formula, symmetry, case, functional, result
HfTa2Nb3N6, P-6m2, -, hybrid DFT (HSE06), density of states N(E) averaged over approximately EF ± 0.4 eV 0.151 states/eV per atom
Nb2Cr3Fe, R-3m, "W substituting for Nb, 1 in 8", hybrid DFT (HSE06), density of states N(E) averaged over approximately EF ± 0.4 eV 0.409 states/eV per atom; spin polarization P close to the Fermi level 14.93 %; total spin moment per cell 17.18 Bohr magnetons; largest single-site spin moment (m_max) 3.090 Bohr magnetons